formula & space group & method & cell volume per atom [Å^3/atom] \\
\hline
GaInSb$_2$ & Pmn2$_1$ & DFT-PBEsol & 31.5 \\